Simulation summary

When Ru(C2H5)Cp(CO)2* → Ru(C2H4)Cp(CO)2* + H* on Ru(0001) precovered with 7.5 CO per nm² (supercell area of 1.59 nm²) is calculated with harmonic transition-state theory on r2SCAN+rVV10//rev-vdW-DF2 (remark: the same calculation in rev-vdW-DF2 missed its lab check on clean surfaces' barriers; may be too fast, as any rise to the separated fragments isn't counted), the log10 of the rate constant of the forward reaction in s⁻¹ at 200 °C is 4.0, the log10 of the rate constant of the forward reaction in s⁻¹ at 300 °C is 5.6, the log10 of the rate constant of the forward reaction in s⁻¹ at 400 °C is 6.7 and the log10 of the reactive sticking coefficient at 300 °C, neglecting site blocking by the layer is 0.0.

When the reaction Ir(acac)3* + O* → Ir(CH3C(O)CHC(CH2)O)(acac)2* + OH* on Ir(100) (acac: acetylacetonate) is calculated with harmonic transition-state theory on r2SCAN+rVV10//rev-vdW-DF2 (remark: the same calculation in rev-vdW-DF2 missed its lab check on barriers; the barrier may be too low, as DFT didn't follow the whole path), the log10 of the forward rate coefficient in s⁻¹ per surface site at 200 °C, for unit coverages of the reactants is 4.8, the log10 of the forward rate coefficient in s⁻¹ per surface site at 300 °C, for unit coverages of the reactants is 6.1, the log10 of the forward rate coefficient in s⁻¹ per surface site at 400 °C, for unit coverages of the reactants is 7.0 and the log10(k_rev/s⁻¹) at 300 °C, per site at unit coverages is -10.8.